Computed values

When a missing zirconium atom in ZrSiO4 (zirconium(IV) silicate) (No. 141) (net magnetization 1 μB (q = -1), 0 μB (q = -2)) is calculated with HISS (remark: one charge is never the lowest (negative U); such values missed their lab check), the vertical emission energy for recombination of a conduction band electron with the defect in charge state -1 is 3.59 eV, the vertical photoionisation energy for electron release from charge state -2 is 6.89 eV, the vertical optical emission energy, defect to valence band, charge -2 before capture is 0.53 eV and the vertical photoionization energy for hole emission from charge state -1 is 3.83 eV. When the gas-phase proton-transfer reaction Rh(NH2)2F4 + NH3 → Rh(NH2)3F3 + HF is calculated with transition-state theory with Eckart tunneling on PW6B95-D3(BJ)//ωB97X-D3(BJ) (remark: the same calculation in ωB97M-V missed its lab check on rates; needs a change of spin, so may be far slower), the base-10 logarithm of the bimolecular rate constant in cm³/(molecule·s) at 100 °C for the quartet pathway in the high-pressure limit is -16.2, the base-10 logarithm of the bimolecular rate constant in cm³/(molecule·s) at 200 °C for the quartet pathway in the high-pressure limit is -15.4, the base-10 logarithm of the bimolecular rate constant in cm³/(molecule·s) at 300 °C for the quartet pathway in the high-pressure limit is -14.8 and the base-10 logarithm of the bimolecular rate constant in cm³/(molecule·s) at 400 °C for the quartet pathway in the high-pressure limit is -14.4. When tetragonal MoSi2(110) ∥ Ru(0001) coincidence interface with As on an Si site (most strongly compressed Si site, area per solute 1.24 nm², surface cells matched 7:19, θ = 4.2°, ε(Ru) = 1.6% and 1.3%) is calculated with DFT-r2SCAN (remark: not checked against measurements; an idealized interface, with no sites tried inside the Ru), the impurity segregation energy with respect to a substitutional lattice site in bulk MoSi2 (negative if bound) is 0.04 eV. We ran DD-PBE0 + transition-state theory with r2SCAN prefactors on an O vacancy in amorphous In-Ga-Zn oxide (In:Ga:Zn = 2:3:1) (mean over sites) (remark: a learned potential made the glass; not checked against measurements; leaves out hops that are too fast for the theory, which lowers the mean) and found that its log10 vacancy hopping rate [s⁻¹], lowest-Ea jump, charge +2, 400 °C is 7.7. We ran LAK on r2SCAN geometries on an In atom (bonded to 4 O; 3.32 Å from the defect) at interstitial H (charge +1; as a hydroxyl; nearest metals In at 2.6 Å, In at 2.8 Å, In at 2.9 Å, In at 2.9 Å and In at 3.1 Å) in amorphous indium zinc oxide with an atomic In:Zn ratio of 5:1 (remark: such values missed their lab check, which had only other elements; a learned potential made the glass) and found that its QCC C_Q for In-115 is 183 MHz. We ran DFT-HSE06 on Al_ad on free-standing ML GaTe (remark: the same atoms are lower as another defect; such sites, shapes and spins missed their lab check) and found that its net spin magnetic moment (q = +1) is 0.0 μ_B, its Al–Te bond length to the nearest neighbor (q = +1) is 3.10 angstrom, its vertical distance of Al above the outermost atomic plane, charge +1 is 1.98 angstrom, its net Bader charge of Al in the +1 charge state is 0.68 e, its net spin magnetic moment (q = 0) is 1 μ_B and its Al–Te bond length to the nearest neighbor (q = 0) is 3.08 angstrom. When tungsten substituting for hafnium in HfZrO4 (hafnium zirconate) (No. 7) (polar orthorhombic phase, Hf and Zr in alternate (001) planes, charge +1, spin 1/2, about C1 symmetry, nucleus: O with 1 W at 2.06 Å, 2 Zr at 2.17 to 2.32 Å and 1 Hf at 2.28 Å, 2.06 Å from the atom with the most spin) is calculated with r2SCAN on HSE06 geometries, the nuclear quadrupole coupling constant of ¹⁷O is -2.00 MHz and the local spin population from Voronoi analysis is 0.039 electrons. We ran PBEsol on HSE06 geometries on N on P's site next to a vacancy of P in zinc-blende InP (F-43m) (charge 0, spin 1/2, about C1 symmetry, nucleus: In with 3 P at 2.58 to 2.66 Å and 1 In at 3.24 Å, 4.24 Å from the atom with the most spin) (remark: this charge is never the stable one; the isotropic part lacks core polarization) and found that its ¹¹⁵In isotropic hyperfine constant is 651 MHz and its axial hyperfine parameter b for indium-115 (with A∥ = a + 2b) is 15.8 MHz. We ran DFT-r2SCAN on an H atom (neighbours In at 1.83 Å (which has 5 O), In at 2.08 Å (5 O), In at 2.37 Å (6 O); nearest O at 2.42 and 2.46 Å) at interstitial H (charge -1; as H on metal; nearest metals In at 1.8 Å, In at 2.1 Å, In at 2.4 Å, Zn at 3.0 Å and Zn at 3.1 Å) in amorphous indium zinc oxide with an atomic In:Zn ratio of 2:1 (remark: such values missed their lab check, which had only other elements; a learned potential made the glass; usually not the lowest form at this charge) and found that its ²H quadrupole coupling constant C_Q is 0.039 MHz and its EFG tensor asymmetry is 0.46. We ran r2SCAN-D4/SMD//B3LYP-D4 on the aqueous cleavage of the Si-Ge bond of Si(OH)2-Ge on an edge of a ten-atom cage cut from silicon and capped with H, as on a (100) face, with Si elsewhere (a cluster model of SiGe) by OH⁻ (3 extra explicit H2O, [etchant] = 1 M, associative pathway) (remark: this method missed its lab check) and found that its relative Gibbs energy of the pre-reactive complex (25 °C, separated reactants as zero) is -30.6 kJ/mol, its first transition-state free energy referenced to the reactants at infinite separation (silicon–oxygen bond formation, 25 °C) is 30.2 kJ/mol, its ΔG for forming the first intermediate, an adduct, from the separate reactants at 25 °C is -10.2 kJ/mol, its G_rel of intermediate 2 after bond scission and attachment of a new group to the center (25 °C, reference: separated reactants) is -62.9 kJ/mol, its G_rel of the 3rd TS (H transfer, T = 25 °C, zero at separated reactants) is -44.9 kJ/mol and its Gibbs free energy change from the separated reactants to the product complex at 25 °C is -95.3 kJ/mol. When a Si atom (bonded to 4 N at 1.68 to 1.79 Å; 2.3 Å from the defect's centre; 1.0 Å into the amorphous Si3N4 from the interface) at interstitial H (charge +1; 0.4 Å into the Si from the interface) in a stack of Si3N4 film on the Si(001) substrate is calculated with r2SCAN ΔSCF on HSE06 geometries (remark: atoms' shifts narrowly missed their lab check; one small model of the interface; the frozen core made Si's shifts 12% too large in test molecules), the Si 2p core-level shift relative to the same atom in the defect-free structure is 0.79 eV. We ran rev-vdW-DF2 on NH2 on Ir(211) with 1.6 preadsorbed MeCp ligands per nm² (surface cell area 1.82 nm²) and found that its shortest adsorbate-to-substrate N–Ir bond distance is 2.09 angstrom and its N-H bond length of the adsorbed species is 1.02 angstrom. When Be on Ga's site next to Mn on Ga's site in wurtzite GaN (P63mc) (charge +1, Cs symmetry, local vibrational mode: the 2nd highest of 3 found about its light atoms, in a phonon gap) is calculated with PBEsol at r2SCAN's lattice (remark: its lab check passed, but had no case like this), the harmonic vibrational wavenumber is 448 cm-1. When a silicon-on-carbon antisite next to magnesium substituting for silicon in 4H-carborundum (No. 186) (on the quasi-cubic site of C and the quasi-cubic site of Si, net spin 1 μB at charge +3 and 2 μB at charge +2) is calculated with HSE06 + one-dimensional multiphonon theory (remark: it has rearranged away from the named sites; one charge is never the lowest (negative U); one vibration describes it poorly; from an extrapolated curve; the repulsion is overstated; depends on where the coupling is taken; such values missed their lab check badly, and real capture can be far faster), the hole trapping cross-section at 300 K, direct multiphonon mechanism, trap charge +2 before capture is 1.8e-23 cm², the hole trapping cross-section at 450 K, direct multiphonon mechanism, trap charge +2 before capture is 1.4e-22 cm², the Cp (300 K, direct multiphonon capture, defect charge q = +2 before capture) is 1.6e-16 cm³/s and the local Arrhenius activation energy of the cross-section for capturing a hole at charge +2, near 300 K is 0.13 eV. We ran DFT-r2SCAN on a Zn atom (bonded to 4 O; 3.66 Å from the defect) at interstitial H (charge -1; as H on metal; nearest metals Zn at 1.6 Å, In at 2.3 Å, In at 2.6 Å, Zn at 3.7 Å and Ga at 3.7 Å) in amorphous oxide with a metal composition of In:Ga:Zn = 3:1:1 (remark: such values missed their lab check; a learned potential made the glass; usually not the lowest form at this charge; includes a lasting rearrangement of the glass) and found that its QCC C_Q for Zn-67 is -31.3 MHz and its EFG tensor asymmetry is 0.18. When an O atom (neighbours Ga at 1.85 Å (which has 5 O), Zn at 1.85 Å (4 O), In at 2.11 Å (5 O)) in low-density non-crystalline InGaZnO4 (mass density 5.24 g/cm³) (quenched, defect-free, sample ID 7, 1 eV broadening applied, energy calibrant: measured ZnO peak) is calculated with r2SCAN with a full core hole (remark: not checked against measurements; a learned potential made the glass), the X-ray absorption cross-section σ at O K-edge peak 1 of 3 is 1.41 Mb, the O K-edge XANES peak height (absolute cross section, 2nd of 3 peaks) is 0.35 Mb and the σ_abs at the 3rd of 3 O K-edge peaks is 0.34 Mb. We ran r2SCAN+rVV10//rev-vdW-DF2 on the reaction Ru(tmm)(CO)2* → Ru(tmm)(CO)* + CO* on Al/Ru-terminated RuAl(110) (tmm: trimethylenemethane) (remark: the same calculation in rev-vdW-DF2 missed its lab check; the slab's lower magnetic state isn't used) and found that its forward activation barrier from the adsorbed reactant is 0.29 eV. We ran harmonic transition-state theory on RPBE//rev-vdW-DF2 on the reaction SiH(CH3)3* → SiH(CH3)2* + CH3* on Mo(110) precovered with 2.3 acac per nm² (1.75 nm² cell, acac: acetylacetonate) (remark: the layer has a lower arrangement that the search missed; only an estimate, as no saddle converged; may be too fast, as any rise to the separated fragments isn't counted; further bonds break past the saddle) and found that its log10 of the reactive uptake coefficient at 300 °C, excluding site blocking by the layer is -28.1. When randomly distributed B interstitials in Co (cobalt metal) (No. 194) (12.0 for every 100 sites of the host lattice, starting from ferromagnetic order) is calculated with DFT-PBEsol (remark: from only two cells; many defects may have changed form on relaxing; a cell changed shape, which a film might not allow), the volumetric mass density is 8.97 g/cm³ and the relative volume difference from the pristine crystal with the same number of sites (uncertain by 0.5 percentage points or more) is 7.9 %. We ran DFT-r2SCAN on an O atom (bonded to 3 Ga; 3.81 Å from the defect) at an O vacancy (charge +2; the missing O was bonded to 2 Ga; nearest metals Ga at 2.5 Å, Ga at 2.9 Å, Ga at 3.2 Å, Ga at 3.4 Å and Ga at 3.6 Å) in amorphous Ga2O3 (remark: not checked against measurements; a learned potential made the glass; includes a lasting rearrangement of the glass; without the cell's charged background, about 0.2 eV higher per unit of positive charge; with the core hole its sign may differ) and found that its initial-state contribution to the O 1s binding energy shift from the average over O atoms in the defect-free film is 0.37 eV and its initial-state chemical shift of the O 1s XPS binding energy from the same atom's defect-free value is -0.02 eV. We ran CCSD(T) with measured sublimation enthalpies and rev-vdW-DF2's formation energy of the solid on the reaction Sc(MeCp)3(g) + 3 Al(CH3CH(CH2)CH3)3(g) → Al3Sc(s) + 3 cyclo[C(CH2)CHCHCHCH](g) + 9 CH3C(CH2)CH3(g) + 6 H2(g) and found that its heat of reaction at 298 K (ΔH) is 11.04 eV. We ran HSE06-D3(BJ)//r2SCAN+rVV10 on the reaction Si2H6(g) → SiH3* + SiH3* (dissociative adsorption; SiH3 goes to the In atom and SiH3 to the As atom) at a threefold atom at the trench's edge and the dimer atom that it bears (bare In and bare As) on clean InAs(001)-β2(2×4) (2.96 nm² cell) (remark: not checked against measurements) and found that its adsorption energy of the reactant before it reacts (negative values mean binding) is -0.80 eV and its reaction energy at the most stable site found, from separated reactants to product is -1.22 eV. We ran PBEsol ΔSCF on r2SCAN+rVV10 geometries on a Cl atom (bonded to W) of intact adsorbed WCl5 on pristine copper (111) substrate (surface coverage 1.14 nm⁻²) (remark: its lab check passed, but had no case like this; may be in another magnetic state; a charge-transfer final state, so the main line may lie higher) and found that its binding energy of the Cl 2p3/2 photoemission line (zero at the Fermi level, calibrated using one measured line) is 197.57 eV. We ran DFT-r2SCAN on a Zn atom (bonded to 4 O; 3.56 Å from the defect) at an O vacancy holding two H (charge +2; as one H on metal and a hydroxyl; the missing O was bonded to 1 In, 1 Ga and 2 Zn; nearest metals Zn at 2.0 Å, Zn at 2.0 Å, In at 2.2 Å, Ga at 2.4 Å and Zn at 3.4 Å) in amorphous oxide with a metal composition of In:Ga:Zn = 1:1:2 (remark: such values missed their lab check; a learned potential made the glass) and found that its QCC C_Q for Zn-67 is 14.3 MHz and its EFG tensor asymmetry is 0.69. When H interstitial near the amorphous Y2O3/amorphous SiO2 interface (3.9 Å inside a-SiO2 from interface 1, coordinated by 1 O (q = +1) or 1 Si (q = -1)) is calculated with DFT-HSE06 (remark: one site in one model), the net spin moment, q = 0 is 1 μ_B, the IAO atomic charge of H for the defect in charge state 0 is 0.01 e and the maximum Hirshfeld spin moment on a single atom (H), charge state 0 is 0.88 μ_B. We ran DFT-r2SCAN on a recoiling Al atom in AlF3 (α-AlF3 structure, bonded to 6 F, 176-atom cell at 0 K, kicked about 3° off [11-20], 38° from pointing at a bonded neighbour, on a line that passes 0.2 Å from the Al atom 4.8 Å ahead, one trajectory after a recoil of 61.6 eV) (remark: not checked against measurements) and found that its trajectory's peak potential energy above that of the defect-free crystal is 41.34 eV. When the aqueous reaction of water with the SiO2 model cluster Si(OSiH3)(OH)2-OSiH3 that breaks the Si–O bond (microsolvated by 2 additional waters, in pure water, associative channel) is calculated with ωB97M-V/SMD//B3LYP-D4 (remark: this method missed its lab check), the electronic energy ΔE of the prereaction complex referenced to the free reactants is -42.1 kJ/mol, the electronic energy of the first saddle point (Si–O bond formation) measured from the separated reactants is -9.1 kJ/mol, the first-intermediate (adduct) electronic energy relative to the free reactants is -11.5 kJ/mol, the electronic energy of TS2 (H transfer) relative to the separated reactants is 22.9 kJ/mol, the electronic energy change on forming the second intermediate (an adduct) from the isolated reactants is 17.8 kJ/mol and the TS3 ΔEel vs. isolated reactants (Si-O breaking, 2 H transfers) is 21.9 kJ/mol. When the recoil ejection of HfS from the surface of initially clean monoclinic HfO2(-111) with 5.3 S per nm² substituted for O (outward normal kick, whole HfS moiety with shared ligands, anchored by 3 Hf-O, 2 Hf-S and 1 S-Hf bonds, Hf 1.44 Å below the highest atom, 1.31 nm² cell, 0 K) is calculated with DFT-r2SCAN, the pre-recoil average Bader net charge of the hafnium atoms bonded to it is 2.52 e, the pre-recoil average Bader net charge of the oxygen atoms bonded to it is -1.31 e and the pre-recoil average Bader net charge of the sulfur atoms bonded to it is -1.12 e. When Br on N's site in Si2CN4 (Aea2) (on the 8b site with 1 C neighbours at a mean 1.21 Å, with the pure elements as reservoirs) is calculated with DFT-HSE06 (remark: not checked against measurements), the formation energy ΔEf with the Fermi level at the center of the bandgap is 2.15 eV, the most stable charge state with the Fermi level at midgap is 0.00 e, the defect formation energy of the +2 charge state for EF at the valence band edge is 0.98 eV and the defect formation energy of the 0 charge state for EF at the valence band edge is 2.15 eV. When interstitial iridium (Ir_{i}) diffusion in TiAlN2 (No. 141) (ordered alloy) is calculated with optB86b-vdW on r2SCAN geometries (remark: not checked against measurements), the migration barrier Em (∥ [100]) is 2.04 eV, the barrier to long-range 3D migration is 2.19 eV and the formation energy of the highest transition state for Ir migration, referenced to bulk Ir is 11.20 eV. We ran DFT-r2SCAN on substitutional Pd on the Ti site in amorphous Ru50Ti50 (mean of the per-site values) (remark: not checked against measurements; a learned potential made the glass; only 1 site gave a value; sites were chosen for an easy hop of the host's atom) and found that its binding energy with an adjacent titanium vacancy, positive when binding is favorable is 0.13 eV and its migration barrier into a neighboring Ti vacancy is 1.01 eV. We ran RPBE//rev-vdW-DF2 on SiH2Cl on NiSi2(111) with Si termination and an Cl precoverage of 9.5 per nm² (surface cell area 1.15 nm²) (remark: the same calculation in rev-vdW-DF2 missed its lab check on clean surfaces; the surface itself rearranges; the layer rearranges into a higher form than its reference, and a lower one may exist) and found that its formation energy relative to SiH4(g), HCl(g) and H2(g) is 1.07 eV and its change in adsorbate binding energy from the clean surface (positive = weakened, negative = strengthened) is 2.03 eV.